[G0W0@ωB97X-D3(BJ)//ωB97X-D3(BJ)] gaseous Co(MeCp)(chd), name: (1,3-cyclohexadiene)(methylcyclopentadienyl)cobalt (remark: not checked against measurements): negative of the energy of occupied level 13 relative to vacuum, counted from the highest, degenerate levels grouped = 13.5 eV, negative of the energy of occupied level 14 relative to vacuum, counted from the highest, degenerate levels grouped = 13.7 eV, negative of the energy of occupied level 15 relative to vacuum, counted from the highest, degenerate levels grouped = 14.3 eV, negative of the energy of occupied level 16 relative to vacuum, counted from the highest, degenerate levels grouped = 14.6 eV, negative of the energy of occupied level 17 relative to vacuum, counted from the highest, degenerate levels grouped = 15.2 eV, negative of the energy of occupied level 18 relative to vacuum, counted from the highest, degenerate levels grouped = 16.1 eV
[G0W0@ωB97X-D3(BJ)//ωB97X-D3(BJ)] gaseous OPh, name: phenoxyl radical (remark: not checked against measurements): negative of the energy of occupied level 13 relative to vacuum, counted from the highest, degenerate levels grouped = 15.3 eV, negative of the energy of occupied level 14 relative to vacuum, counted from the highest, degenerate levels grouped = 16.2 eV, negative of the energy of occupied level 15 relative to vacuum, counted from the highest, degenerate levels grouped = 17.7 eV, negative of the energy of occupied level 16 relative to vacuum, counted from the highest, degenerate levels grouped = 19.8 eV, negative of the energy of occupied level 17 relative to vacuum, counted from the highest, degenerate levels grouped = 20.4 eV, negative of the energy of occupied level 18 relative to vacuum, counted from the highest, degenerate levels grouped = 23.4 eV